Simulation summary

a-Ga-Zn-O (cation ratio Ga:Zn = 1:1), Ga atom (bonded to 4 O at 1.81 to 1.95 Å) (the higher in coupling of 2 such), quenched structure 5, no defects
functional: r²SCAN with semicore states
remark: such values missed their lab check; a learned potential made the glass
quadrupole coupling C_Q of ⁷¹Ga: 28.2 MHz

a-In-Ga-O (cation ratio In:Ga = 1:5), Ga atom (bonded to 5 O at 1.92 to 1.96 Å), quenched structure 7, no defects
functional: r²SCAN with semicore states
remark: such values missed their lab check; a learned potential made the glass
quadrupole coupling C_Q of ⁷¹Ga: 20.3 MHz

amorphous Ga-Zn oxide (Ga:Zn = 2:1), Ga atom (bonded to 4 O; 2.94 Å from the defect) at interstitial H (charge +1; as a hydroxyl; nearest metals Ga at 2.3 Å, Zn at 2.5 Å, Zn at 2.5 Å, Ga at 2.9 Å and Ga at 3.1 Å)
functional: r2SCAN meta-GGA
remark: such values missed their lab check; a learned potential made the glass
quadrupole coupling C_Q of ⁷¹Ga: -8.1 MHz
field-gradient asymmetry η: 0.61

a-Ga-Zn-O (cation ratio Ga:Zn = 5:1), Ga atom (neighbours O at 1.85, 1.89, 1.91 and 1.93 Å; nearest metal Ga at 3.05 Å; 3.97 Å from the defect) at an O vacancy (charge +2; the missing O was bonded to 3 Ga; nearest metals Ga at 1.9 Å, Ga at 2.8 Å, Ga at 2.9 Å, Ga at 3.1 Å and Ga at 3.6 Å)
functional: HSE06 on r²SCAN geometries
remark: such values missed their lab check; a learned potential made the glass; includes a lasting rearrangement of the glass
quadrupole coupling C_Q of ⁷¹Ga: -10.5 MHz
field-gradient asymmetry η: 0.78

amorphous multicomponent oxide with In, Ga and Zn cations in a mole ratio of 1:4:1, Ga atom (bonded to 4 O; 2.69 Å from the defect) at an O vacancy holding two H (charge +2; as one H on metal and a hydroxyl; the missing O was bonded to 3 Ga and 1 Zn; nearest metals Ga at 1.8 Å, Ga at 2.0 Å, Ga at 2.4 Å, Zn at 2.7 Å and Ga at 3.5 Å)
functional: HSE06 on r²SCAN geometries
remark: such values missed their lab check; a learned potential made the glass
quadrupole coupling C_Q of ⁷¹Ga: 9.2 MHz

amorphous Ga2O3, Ga atom (bonded to 5 O at 1.84 to 2.24 Å), defect-free, quenched sample 5
functional: r²SCAN with semicore states
remark: such values missed their lab check; a learned potential made the glass
quadrupole coupling C_Q of ⁷¹Ga: -20.9 MHz

a-In-Ga-O (cation ratio In:Ga = 2:1), Ga atom (bonded to 4 O; 2.90 Å from the defect) at interstitial H (charge -1; as a hydroxyl; nearest metals In at 2.6 Å, In at 2.6 Å, Ga at 2.8 Å, Ga at 2.9 Å and In at 2.9 Å)
functional: LAK on r²SCAN geometries
remark: such values missed their lab check; a learned potential made the glass; it may ionize in a larger cell; metals trap two of the electrons, and in HSE06 such forms are almost never as stable as charge +1; includes a lasting rearrangement of the glass
quadrupole coupling C_Q of ⁷¹Ga: 26.2 MHz

a-In-Ga-O (cation ratio In:Ga = 3:1), Ga atom (bonded to 4 O; 3.67 Å from the defect) at an O vacancy (charge +2; the missing O was bonded to 3 In and 1 Ga; nearest metals In at 2.0 Å, In at 2.0 Å, Ga at 2.2 Å, In at 2.6 Å and Ga at 3.7 Å)
functional: r2SCAN meta-GGA
remark: such values missed their lab check; a learned potential made the glass; the sign means little, as η is near 1
quadrupole coupling C_Q of ⁷¹Ga: -23.2 MHz
field-gradient asymmetry η: 0.93

amorphous In-Ga-Zn oxide (In:Ga:Zn = 1:3:2), Ga atom (bonded to 4 O; 3.96 Å from the defect) at interstitial H (charge +1; as a hydroxyl; nearest metals Zn at 2.4 Å, In at 2.5 Å, Zn at 2.6 Å, Ga at 2.8 Å and Zn at 3.5 Å)
functional: HSE06 on r²SCAN geometries
remark: such values missed their lab check; a learned potential made the glass
quadrupole coupling C_Q of ⁷¹Ga: 16.5 MHz

a-In-Ga-O (cation ratio In:Ga = 1:2), Ga atom (bonded to 5 O; 2.57 Å from the defect) at interstitial H (charge -1; as a hydroxyl; nearest metals Ga at 2.5 Å, Ga at 2.6 Å, In at 2.8 Å, In at 3.0 Å and In at 3.1 Å)
functional: LAK on r²SCAN geometries
remark: such values missed their lab check; a learned potential made the glass; metals trap two of the electrons, and in HSE06 such forms are almost never as stable as charge +1; includes a lasting rearrangement of the glass
quadrupole coupling C_Q of ⁷¹Ga: 26.8 MHz

amorphous multicomponent oxide with In, Ga and Zn cations in a mole ratio of 2:3:1, Ga atom (neighbours O at 1.79, 1.81 and 1.90 Å; H at 1.69 Å; nearest metal Ga at 3.11 Å; 1.69 Å from the defect) at an O vacancy holding two H (charge +2; as one H on metal and a hydroxyl; the missing O was bonded to 2 In and 1 Ga; nearest metals Ga at 1.8 Å, In at 2.1 Å, In at 2.5 Å, Ga at 2.9 Å and Zn at 3.1 Å)
functional: r2SCAN meta-GGA
remark: such values missed their lab check; a learned potential made the glass; the sign means little, as η is near 1
quadrupole coupling C_Q of ⁷¹Ga: -24.4 MHz
field-gradient asymmetry η: 1